formula & case & functional & remark & energy of the separated products relative to the separated reactants [eV] \\
\hline
HfO₂(1̄11) (monoclinic, hydroxylated, terminal OH 2.3/nm², bridging OH 2.3/nm²) & reaction [C4H9S]* + MoO2Cl2 → Cl* + [C4H9S]MoO2Cl at a full inhibitor layer of butanethiol (bound by BuSH + OH* → C4H9S* + H2O; 3.8 per nm²), lateral cell area: 1.31 nm² & ωB97M-V//r2SCAN+rVV10 & not checked against measurements & 0.46 \\